Simulation summary

compound; space group; case; theory; result
FeNiO₆Ti₂; R3, rhombohedral; +1% biaxial strain parallel to (0001); GGA-PBE; "lattice constant a 5.142 Å; lattice constant c 13.77 Å; density 4.838 g/cm³; mean distance to the nearest neighbour 1.938 Å; shortest distance from Ni to its first shell of neighbours 2.076 Å; longest distance from Ni to its first shell of neighbours 2.132 Å"
FeP₂S₆V; C2, monoclinic; external pressure of 3 GPa; rVV10; "lattice constant a 5.757 Å; lattice constant b 10.35 Å; lattice constant c 6.379 Å; density 3.298 g/cm³; mean distance to the nearest neighbour 2.128 Å; shortest distance from Fe to its first shell of neighbours 2.387 Å"
antiperovskite AlCGd₃; -; -; GGA-PBE; "lattice constant a 4.938 Å; density 7.044 g/cm³; mean distance to the nearest neighbour 2.673 Å"
ordered Ga₀.₈Al₀.₂P₀.₈As₀.₂; Imm2, orthorhombic; -; GGA-PBEsol; "lattice constant a 3.882 Å; lattice constant b 3.883 Å; lattice constant c 27.41 Å; density 4.057 g/cm³; mean distance to the nearest neighbour 2.370 Å"